Simulation summary

| formula | space group | functional | result |
|---|---|---|---|
| V2CTe2 | P-3m1 | HSE06 | theoretical E_g (with SOC) 0.00 eV |
| intermetallic NiCu4Sn | Pmmn | r²SCAN | hyperbolic spectral bandwidth Δ(ħω) 0.00 eV; average interband contribution to Im(ε) in the 800–2500 nm range 28 |
| intermetallic Ba6PdPt2 | P-31m | r2SCAN+rVV10 | Pd quadrupolar coupling constant C_Q (absolute value) 14.6 MHz; max. NQR freq. (Pd) 4.38 MHz |
| intermetallic Hf2CrIn | P4/mmm | r²SCAN | 5p-projected electron count per In site in the occupied bands 2.4; DOS-weighted average of E − E_F over occupied In 5p states -2.94 eV |